## Mn2SeTe in R-3m
PET-OMat-S (machine-learned potential) results
V/N: 22 Å³ per atom

## monoclinic AlGaIn2O6 in Cm, (001) biaxial strain, ε = -3%
MACE-MPA-0+D3(BJ) (machine-learned potential) results
E(ε) − E(0): 13.74 meV atom⁻¹
mean in-plane stress σ∥ (positive = tensile): -6.327 GPa